According to DFT-r2SCAN, orthorhombic Mg3WN4 (Pnma) has a shear elastic modulus of 56 GPa and a modulus of elasticity of 145 GPa.